First-principles data

[GGA-PBEsol] K3NbSe2Te2 (Fmm2), (110) slab, thickness t = 8.1 Å: E_vac − E_VBM = 5.21 eV
[HSE] In2S3 (R-3c), (10-10) surface, 5.7 Å film: E_vac − E_VBM = 7.22 eV